Calculated properties

As measured, Fe (Im-3m) has a mean surface energy of 1.95 J/m² (in ultra high vacuum or helium). With AM05, we obtain for the (110) surface plane of bcc Fe in No. 229 (9.9 Å thick layer) a surface energy per unit area of 3.13 J m⁻².